DFT results

amorphous phase of InGaZnO4 (3 K/ps quench), O atom (of a hydroxyl; neighbours In at 2.22 Å (which has 6 O), In at 2.25 Å (6 O), Zn at 2.32 Å (5 O); H at 0.976 Å; 0.98 Å from the defect) at interstitial H (charge +1; as a hydroxyl; nearest metals Zn at 2.3 Å, In at 2.7 Å, In at 2.7 Å, In at 2.8 Å and Zn at 3.0 Å) by LAK on r2SCAN geometries (remark: such values missed their lab check; a learned potential made the glass) => quadrupole coupling C_Q of ¹⁷O -5.90 MHz, field-gradient asymmetry η 0.23